tetragonal Sn<sub>3</sub>Sb<sub>2</sub>As(001) surface in I4/mmm, 17.9 Å thick layer by HSE12 => computed energy band gap 0.0 eV